Q: What does GGA-PBEsol give for P substituting for O in TiO2 in P3121 (1 in 18)?
A: The M_tot per cell is 1 μ_B and the maximum site-projected spin moment is 0.334 μ_B.

Q: What does GGA-PBEsol give for a neutral Rb vacancy (V_Rb) (next to 4 F and 2 H) in ordered Rb1.5K0.5HF in I4/mmm (32-atom cell) (remark: doubtful: the moment doesn't fit the electron count, so bands are partly filled on this k-mesh)?
A: The M_tot per cell is 0.598 μ_B and the maximum site-projected spin moment is 0.141 μ_B.

Task: estimate the GGA-PBE result for C substituting for N (4-fold site) in HgTiN2 in P3m1 (1 in 18) (remark: doubtful: the moment doesn't fit the electron count, so bands are partly filled on this k-mesh).
Answer: M_tot per cell 0.745 μ_B and maximum site-projected spin moment 0.067 μ_B

Task: estimate the GGA-PBE result for S incorporated on the Br sublattice (S_Br) in rock-salt NaBr (1 in 16).
Answer: M_tot per cell 1 μ_B and maximum site-projected spin moment 0.656 μ_B

Task: estimate the optB86b-vdW result for Pb incorporated on the Ga sublattice (Pb_Ga) in ordered In0.5Ga0.5Te in P-6m2 (12.5% Pb) (remark: doubtful).
Answer: M_tot per cell 0.366 μ_B and maximum site-projected spin moment 0.047 μ_B

Task: estimate the r2SCAN meta-GGA result for Mo incorporated on the Sb sublattice (Mo_Sb) in NaLiSbNbO6 in R3 (1 in 4).
Answer: M_tot per cell 1 μ_B and maximum site-projected spin moment 0.401 μ_B

Q: What does r2SCAN meta-GGA give for a neutral Ge vacancy (V_Ge) in HfGeO4 in C2/c (24-atom cell)?
A: The M_tot per cell is 4 μ_B and the maximum site-projected spin moment is 0.692 μ_B.

Q: What does GGA-PBE give for In substituting for Cd (site 2 of 2) in CdZn2Se3 in P3m1 (1 in 6) (remark: doubtful: the moment doesn't fit the electron count, so bands are partly filled on this k-mesh)?
A: The M_tot per cell is 0.778 μ_B and the maximum site-projected spin moment is 0.131 μ_B.

Task: estimate the GGA-PBEsol result for Cd substituting for Al in ScAlN2 in Cm (under +1.5% of biaxial strain in the (10-10) plane ({211} on the underlying cubic axes), 1 in 9).
Answer: M_tot per cell 0.999 μ_B and maximum site-projected spin moment 0.152 μ_B

Q: What does DFT-LDA give for Ti incorporated on the Sb sublattice (Ti_Sb) (site 2 of 3) in GeBiSb3Se7 in P3m1 (1 in 12) (remark: doubtful: the moment doesn't fit the electron count, so bands are partly filled on this k-mesh)?
A: The M_tot per cell is 0.563 μ_B and the maximum site-projected spin moment is 0.454 μ_B.

Task: estimate the r2SCAN meta-GGA result for C substituting for N in gamma-Si3N4 in Fd-3m (3.12% C).
Answer: M_tot per cell 1 μ_B and maximum site-projected spin moment 0.293 μ_B

Q: What does r²SCAN+rVV10 give for Se incorporated on the Br sublattice (Se_Br) in beryllium bromide (BeBr2) in Ibam (1 in 20)?
A: The M_tot per cell is 1 μ_B and the maximum site-projected spin moment is 0.511 μ_B.